Computed values

1. hydrogen-passivated Si(100)-2×1 surface with one H bonded to each dimer Si atom, reaction Si-H* + TaCl5 → Si-Cl* + TaHCl4 (ligand's swap with surface hydrogen), simulation box cross-sectional area: 1.18 nm2: transition-state theory on RPBE//r2SCAN+rVV10 (remark: not checked against measurements) log10 of the reaction rate per free site (s⁻¹) from the gas phase at 1 Torr and 100 °C -19.5, log10 of the reaction rate per free site (s⁻¹) from the gas phase at 1 Torr and 200 °C -15.3, log10 of the reaction rate per free site (s⁻¹) from the gas phase at 1 Torr and 300 °C -12.6, log10 of the reaction rate per free site (s⁻¹) from the gas phase at 1 Torr and 400 °C -10.7
2. amorphous Ti₄₇N₃₃O₂₀ with one Ti atom replaced by Au, sample mean, one value per site: r²SCAN (remark: not checked against measurements; a learned potential made the glass) substitution energy with bulk Au and bulk Ti as reference states 4.76 eV
3. a single Nb adatom at an A step (with a square microfacet) of Ru(0001): transition-state theory on r2SCAN+rVV10 with PBEsol's prefactor (remark: this method missed its lab check on barriers; the slab's magnetism may be an artefact) Γ_edge per path for hops along the step foot at 25 °C 0.0048 s⁻¹, Γ_edge per path for hops along the step foot at 100 °C 4.8 s⁻¹, Γ_edge per path for hops along the step foot at 250 °C 13000 s⁻¹, Γ_edge per path for hops along the step foot at 400 °C 1e+06 s⁻¹
4. freestanding (0001)-oriented film of wurtzite GaN (P63mc, 7 cation layers thick), 2×2 surface cell, positive face with 3 OH⁻ added, negative face with 3 H⁺ added, 1 Sc replacing Ga per 35 Å² cell, located in the positive face's outermost cation layer: PBEsol on r2SCAN+rVV10 geometries (remark: not checked against measurements) solution energy (taking up rock-salt ScN and giving off wurtzite GaN) -0.649 eV per Sc
5. the aqueous cleavage of the Si-Si bond of SiHF-Si on an edge of a ten-atom cage cut from silicon and capped with H, as on a (100) face (a cluster model of silicon) by water (helped by H3PO4), 3 further explicit waters, etchant at 1 mol/L, associative path: ωB97M-V/C-PCM//B3LYP-D4 (remark: this method missed its lab check; the change with temperature is unreliable) log10 of the reaction rate per bond in 1/s from the Eyring equation at 80 °C with 1 M etchant -4.8, log10 of the reaction rate per bond in 1/s from the Eyring equation at 160 °C with 1 M etchant -3.6
6. the aqueous oxidation of the Si-P bond of SiH2(OH)-PH2 (a cluster model of phosphorus-doped silicon) by H2O2 with HCl, 3 further explicit waters, etchant at 1 mol/L, its parts already together, multistep oxidation: PBE0-D3(BJ)/SMD//B3LYP-D4 (remark: this method missed its lab check) free energy of the pre-reaction complex with respect to the isolated reactants at 25 °C 13.2 kJ mol⁻¹, first transition-state Gibbs energy referenced to infinitely separated reactants (silicon–oxygen bond formation and 2 hydrogen transfers, 25 °C) 56.8 kJ mol⁻¹, free energy of the adduct intermediate relative to the isolated reactants at 25 °C 45.1 kJ mol⁻¹, free energy of the second transition state (formation of the P-O bond, cleavage of the Si-P and O-O bonds and hydrogen transfer) with respect to the isolated reactants at 25 °C 82.2 kJ mol⁻¹, Gibbs energy ΔG of the post-reactive complex relative to the reactants at infinite separation (25 °C) -399.3 kJ mol⁻¹
7. R3m InGaZnO₄ with 11.1% of the Zn atoms replaced by Y (1.4×10²¹ cm⁻³), Ga and Zn ordered into separate layers, periodic impurities in the neutral charge state, lattice vectors from r2SCAN before doping, SOC off: TASK on r2SCAN geometries (remark: the same calculation in HSE06 missed its lab check) Fermi level relative to the valence band maximum 4.066 eV, doping-induced increase in optical bandgap 1.411 eV, electron conductivity effective mass 0.476 m_e, unscreened plasma energy ħω_p 1.99 eV
8. reaction Al(CH3CH(CH2)CH3)3* → Al(CH3CH(CH2)CH3)2* + CH3CH(CH2)CH3* on Al/Ni-terminated NiAl(110) precovered with 1.2 iPr-amd per nm², 1.64 nm² cell, iPr-amd: N,N'-diisopropylacetamidinate: r2SCAN+rVV10//rev-vdW-DF2 (remark: the same calculation in rev-vdW-DF2 missed its lab check on clean surfaces' barriers; getting through the layer probably has a higher barrier) ETS relative to the gas-phase reactant -0.40 eV
9. sandwich of non-crystalline ZrO₂ between TiN(001) slabs (oxygen content raised by 5.2 atoms per nm²), O atom (bonded to 1 H at 0.98 Å, 1 Ti at 2.18 Å and 2 Zr at 2.32 to 2.50 Å; bonded to the added H; 2.0 Å into the amorphous ZrO2 from the electrode's outer plane) at interstitial H (2.0 Å into the amorphous ZrO2 from the electrode's outer plane) in a stack: r2SCAN ΔSCF (remark: atoms' shifts narrowly missed their lab check; one small model of the interface) O 1s CLS vs. the same atom with the defect absent 1.87 eV
10. amorphous InGaZnO₄ bearing 6.9 OH groups per square nanometer, N atom (in C4H13N2OSn; bonded to 2 C and Sn, and to Ga of the surface) of the adsorbed product of the step O-Sn(NMe2)3* + H2O → O-Sn(NMe2)2(OH)* + HNMe2 (earlier: Sn(NMe2)4 binds at O-H and loses NMe2 as HNMe2), adsorption density 0.86 nm⁻²: HSE06 ΔSCF on r2SCAN+rVV10 geometries (remark: not checked against measurements; one small patch, and a learned potential made the glass; the surface is metastable, as it has a lower form; the product may have lower forms) ΔBE(N 1s) relative to N bound to 2 C and Sn in TDMASn vapor -0.04 eV
11. wurtzite AlN (space group P63mc), W on Al's site, charge +1, spin 1, about C3v symmetry, nucleus: Al with 4 N at 1.89 to 1.91 Å, 3.26 Å from the atom with the most spin, mean of 3 alike: r2SCAN on HSE06 geometries Voronoi spin population of the atom 0.012 electrons
12. diffusion of the pair of substitutional P and a vacancy on Cu sites in bulk θ-CuAl2: RPBE (remark: not checked against measurements; a path might leave an antisite behind) migration energy 0.95 eV